W(110) (clean surface), MoCl5 adsorbed on a full inhibitor layer of bis(dimethylamino)dimethylsilane (bound by SiMe2(NMe2)2 → SiC4H12N* + C2H6N*; 1.3 per nm²), less one molecule per cell,, 1.48 nm² periodic slab model by transition-state theory on optB88-vdW//r2SCAN+rVV10 (remark: not checked against measurements; with estimated vibrations) => Arrhenius activation energy of molecular desorption at 400 °C 5.90 eV, common logarithm of k_des in s⁻¹ for the molecularly adsorbed species leaving intact at 250 °C -38.2, common logarithm of k_des in s⁻¹ for the molecularly adsorbed species leaving intact at 400 °C -25.5, common logarithm of k_des in s⁻¹ for the molecularly adsorbed species leaving intact at 550 °C -17.5
bare Ru(0001) slab, C atom (in C12H10Mo; bonded to H, 2 C and Mo; one of 7 alike) of reacted Mo(C6H6)2 (split into C12H10Mo (on Ru) and 2 × H (on Ru)), surface concentration Γ = 0.99 nm⁻² by r2SCAN ΔSCF on r2SCAN+rVV10 geometries (remark: its lab check passed, but had no case like this; other products may be lower) => C 1s XPS peak position on a Fermi-referenced binding-energy scale calibrated with one measured line 284.68 eV
AuAl2 in Fm-3m, #225, V_Au–F complex, F adjacent to 2 Al by r2SCAN meta-GGA => F Bader charge -1.01 e, F Bader volume 13.6 Å³
a-InGaZnO (In:Ga:Zn = 2:1:1), In atom (bonded to 6 O at 2.12 to 2.31 Å), quenched, defect-free, sample ID 6 by r2SCAN meta-GGA (remark: such values missed their lab check, which had only other elements; a learned potential made the glass) => C_Q(¹¹⁵In) 200 MHz, quadrupole asymmetry parameter η 0.29
F2 adsorbed on fluorinated α-Al2O3(0001), with 15.3 bridging F per nm², coverage 0.73 per nm², intact by r2SCAN+rVV10 => energy cost of deforming the surface to its adsorbed geometry 0.00 eV, adsorbate deformation energy 0.00 eV, interaction energy of adsorbate and substrate frozen in their adsorbed geometries -0.12 eV, non-local dispersion part of the adsorption energy -0.08 eV, adsorption ΔZPE 0.02 eV, highest harmonic wavenumber of the adsorbate 1045 1/cm
ScCuSi in Pnma, #62, DFT-r2SCAN optimised structure, b0 < a0 < c0 by HSE06 hybrid DFT => G/A (ballistic) across (001) 0.183 ×10¹⁵ S/m², G/A (ballistic) across (100) 0.119 ×10¹⁵ S/m², G/A (ballistic) across (010) 0.184 ×10¹⁵ S/m², G/A (ballistic) across (110) 0.172 ×10¹⁵ S/m², G/A (ballistic) across (101) 0.158 ×10¹⁵ S/m², G/A (ballistic) across (011) 0.182 ×10¹⁵ S/m²
RuAl(110) surface carrying 8.0 adsorbed iodine atoms per nm², with no adsorbates beforehand, removal of one surface atom as RuI4(g), in-plane supercell area: 1.00 nm2 by rev-vdW-DF2//r2SCAN+rVV10 (remark: not checked against measurements; an upper bound; r2SCAN+rVV10's magnetism here may be an artefact) => E_removal (easiest site found, any ligands from the surface) 5.58 eV
gaseous SnF3⁺, singlet, cation of: tin trifluoride by ωB97X-D3(BJ) => Hirshfeld partial charge on tin 1.40 e, Hirshfeld charge on each F atom -0.13 e
one K atom on free-standing monolayer 1H-TaS2 with two S vacancies, one in each face and as close as they can be by r2SCAN+rVV10 on rev-vdW-DF2 geometries (remark: this method missed its lab check; noisy, as this method makes the sheet falsely magnetic; a lower state that displaces an atom of the sheet isn't counted) => binding energy at the most stable site, relative to the free atom (positive = bound) 3.37 eV, most favorable site energy, adatom on the perfect sheet as reference 0.14 eV
clean molybdenum (110) surface, reaction NH3 → NH2* + H* (dissociative adsorption), 1.12 nm² simulation cell by r2SCAN+rVV10 => d(H–N) at the TS (bond cleaved) 1.33 Å, lower bound on the imaginary mode frequency at the first-order saddle point 1332 1/cm
amorphous In-Ga oxide (In:Ga = 1:1), O atom (neighbours Ga at 1.84 Å (which has 4 O), Ga at 1.87 Å (4 O), In at 2.16 Å (5 O); 2.34 Å from the defect) at interstitial H (charge 0; as H on metal; nearest metals Ga at 1.9 Å, Ga at 2.5 Å, In at 2.7 Å, Ga at 2.7 Å and In at 2.7 Å) by LAK on r2SCAN geometries (remark: a learned potential made the glass; this form is never the stable one in HSE06) => isotropic ¹⁷O hyperfine constant a_iso -32.6 MHz, ¹⁷O HFC tensor principal value of least magnitude -21.7 MHz, intermediate-magnitude principal value of the ¹⁷O hyperfine tensor -21.8 MHz, ¹⁷O HFC tensor principal value of greatest magnitude -54.3 MHz
Ge-I, Cr_i defect, most stable configuration on the diffusion path by r2SCAN meta-GGA (remark: this method missed its lab check) => elastic dipole P at charge +1, Fermi level at the valence band maximum, with Pij = P δij (positive for expansion of the host) 6.1 eV
a-InGaZnO (In:Ga:Zn = 2:3:1), Ga atom (neighbours O at 1.81, 1.81 and 1.83 Å; nearest metal Ga at 3.12 Å; 1.88 Å from the defect) at an O vacancy holding one H (charge 0; as H on metal; the missing O was bonded to 1 In and 2 Ga; nearest metals Ga at 1.8 Å, Ga at 1.9 Å, In at 2.2 Å, Ga at 3.5 Å and Ga at 3.8 Å) by r2SCAN meta-GGA (remark: not checked against measurements; a learned potential made the glass; this method's Ga and In couplings were 30 to 70% too small in two measured radicals; the isotropic part lacks core polarization; this form is never the stable one in HSE06) => A_iso(⁶⁹Ga) 366 MHz, ⁶⁹Ga hyperfine tensor eigenvalue closest to zero 332 MHz, intermediate-magnitude principal value of the ⁶⁹Ga hyperfine tensor 333 MHz, principal ⁶⁹Ga HFCC (largest in magnitude) 434 MHz
gaseous SnMe2Br2, name: dibromodimethyltin by ωB97M-V without VV10//ωB97X-D3(BJ) (remark: not checked against measurements) => rotationally averaged electronic polarisability in the static limit 16.2 Å³
NH3 on clean diamond(100) with an (2×1) reconstruction of unbuckled dimers, coverage 0.99 × 10¹⁴ cm⁻², molecular state by RPBE-D3//r2SCAN+rVV10 (remark: the same calculation in r2SCAN+rVV10 missed its lab check) => electronic adsorption energy ΔE_ads, exothermic negative -0.80 eV
amorphous oxide of Ga and Zn in the atomic ratio 2:1, O atom (bonded to 3 Ga at 1.85 to 1.96 Å), quenched, defect-free, sample ID 2 by r2SCAN with semicore states (remark: such values missed their lab check; a learned potential made the glass) => ¹⁷O quadrupole coupling C_Q (eQV_zz/h) 4.85 MHz